Calculated properties

With PET-MAD-S 1.6+D3(BJ) (machine-learned potential), we obtain for InGaP2 [R3m] (R3m order with 12% unlike pairs) an E_f of -0.40 eV per atom.
Calculations on intermetallic Cd9Li [Pmmm] with PET-MAD-S 1.6 (machine-learned potential) yield an E_f of -0.06 eV per atom.
With PBEsol, we obtain for Al2TaC2 (aluminum tantalum carbide) [C2/c] an E_f of 0.03 eV per atom.
Calculations on Zn2AgGaSe4 (zinc silver gallium selenide) [Amm2] with r2SCAN yield an E_f of -0.60 eV per atom.
With SOGGA, we obtain for Ni8As2P [C2/m] (remark: doubtful: it includes the strain energy of another functional's geometry) an E_f of -0.37 eV per atom.
With HSE06, we obtain for LuGaO3 (lutetium gallium oxide) [Imma] an E_f of -2.77 eV per atom.
Calculations on NbRe2S4Se2 [P3m1] with vdW-DF3-opt2 (remark: doubtful: it includes the strain energy of another functional's geometry) yield an E_f of -0.55 eV per atom.
Calculations on Ge2S3Se [Pm] with revTPSS (remark: doubtful: it includes the strain energy of another functional's geometry) yield an E_f of -0.24 eV per atom.